DFT results

1. monoclinic V6C5 (C2/m), (110) surface, 4.2 Å film: vdW-DF2 work function 3.96 eV
2. Y4TaN5 (I4), (110) surface, 21.1 Å film: r²SCAN work function 2.65 eV
3. TiCoSn (P63/mmc), (11-20) surface, 8.8 Å film: r²SCAN+rVV10 work function 4.69 eV
4. tetragonal Sc4CoNi3(110) surface (P4/mmm, No. 123), film thickness 11.0 Å: WC work function 3.20 eV